Computed values

| compound | symmetry | case | theory | result |
|---|---|---|---|---|
| MgVO2 | Pmmn | - | r²SCAN+U | largest atomic magnetic moment 2.18 μB; volume magnetization μ0M 0.00 T; min(E_non-FM) − EFM -247 meV per magnetic atom |
| Al2InBeSiN5 | P21, No. 4 | - | HSE06 hybrid DFT | mean atomic volume 10.3 Å³/atom |
| V3TaAl6O16 | P-1, No. 2 | - | HSE06 hybrid DFT | calculated energy gap 2.98 eV |
| Fe2SeS2 | P1, No. 1 | - | r²SCAN+rVV10 | mean atomic volume 15.6 Å³/atom |
| rock-salt SnSe | Fm-3m, No. 225 | - | r²SCAN+rVV10 | net spin moment 0.00 Bohr magnetons per atom |
| Co9Tc2W | P-3m1, No. 164 | spin-unpolarized | r2SCAN meta-GGA | crystallographic density Dx 11.36 g/cc; cohesive energy of the solid 4.96 eV per atom; electronic density of states at the Fermi level N(EF) 1.489 per eV per atom |
| Cs7CNBr6 | R3, No. 146 | - | r²SCANh | mean atomic volume 37.5 Å³/atom |
| Mn4CsNCl6 | Pm, No. 6 | - | r²SCAN+U+rVV10 | heat of formation -1.49 eV per atom |